According to rev-vdW-DF2, a 2D form of ZrTiS2Se2 (P2/m) (thickness of 2 layers) has a calculated bandgap of 0.00 eV.
According to LDA, the (001) surface of Ca3CrN3 (Cmcm) (10.0 Å film) has a calculated bandgap of 0.00 eV.
At the HISS level, a 2D form of SnGe2Te3 (P3m1) (thickness of 2 layers) shows a calculated bandgap of 0.00 eV.
According to HSE, CaRu2Ga5 (C2/m) has a calculated bandgap of 0.00 eV.
According to HSE03, Hg3SeTe2(100) surface (I-4m2) (4.5 Å thick film) has a calculated bandgap of 1.56 eV.
At the HSE level, the (001) surface of CuSbTe (Pnma) (9.0 Å film) shows a calculated bandgap of 0.00 eV.
According to HISS+SOC, a (001)-oriented slab of AuIn (approximately 13 Å thick, with Ag on the outermost In sites) has a calculated bandgap of 0.00 eV.
At the r²SCAN+SOC level, HfPtPdCu (I-4m2) shows a calculated bandgap of 0.00 eV.
According to HSE, a (100)-oriented slab of Sc3SiSe (~15 Å thick, indexed on the ordered crystal's axes, outermost Sc replaced by Y) has a calculated bandgap of 0.00 eV.
At the r²SCAN+SOC level, LuAgTe2(100) surface (P-421m) (13.7 Å thick film) shows a calculated bandgap of 1.10 eV.
According to HSE, Mg2Sc3Pd4 (P-3m1) has a calculated bandgap of 0.00 eV.
According to HSE12s, a (11-20) film of Zr2WVC4 (about 8 Å thick) has a calculated bandgap of 0.00 eV.
At the GGA-PBEsol level, In4ZrTe4 (P-1) shows a calculated bandgap of 0.00 eV.
At the HSEsol level, the (110) surface of SrLa4Se5 (I4/mmm) (9.1 Å film) shows a calculated bandgap of 0.00 eV.
According to GGA-PBEsol, Mg2Zn4Se4STe (Cm) has a calculated bandgap of 0.88 eV.
At the HSE level, Ag2Zn2TeO6 (C2/m) shows a calculated bandgap of 2.11 eV.
According to HSE12, Ta2Mn2NbNi (C2/m) has a calculated bandgap of 0.00 eV.
At the HSEsol level, V8W(101) surface (I4/mmm) (11.3 Å thick film) shows a calculated bandgap of 0.00 eV.
According to OFR2, Na3ScBr6 (P-31c) has a calculated bandgap of 3.64 eV.
At the HSE level, a (11-20) film of LiZrSe2 (about 11 Å thick, with S for the outermost Se) shows a calculated bandgap of 0.00 eV.
According to HSE06+D3, a 2D form of BiSb5SeTe8 (Cm) (thickness of 2 layers) has a calculated bandgap of 0.78 eV.
At the GGA-PBEsol level, MoPt3(100) surface (I4/mmm) (3.9 Å thick film) shows a calculated bandgap of 0.00 eV.
According to r²SCAN, RbAgC2(110) surface (P4/mmm) (12.6 Å thick film) has a calculated bandgap of 2.78 eV.
According to optB86b-vdW, HfTi4MoN6(100) surface (C2/m) (13.6 Å thick film) has a calculated bandgap of 0.00 eV.